{"compound": "ordered ZnSe0.25S0.75", "space_group": "P-43m", "system": "W on the Zn site (W_Zn), ordered alloy", "method": "DFT-r2SCAN", "remark": "this charge state isn't settled", "closest tungsten–sulfur distance, charge state +1 [Å]": 2.37, "Δr(W) from the lattice site, q = +1 [Å]": 0.19, "closest tungsten–sulfur distance, charge state -1 [Å]": 2.38, "Δr(W) from the lattice site, q = -1 [Å]": 0.50}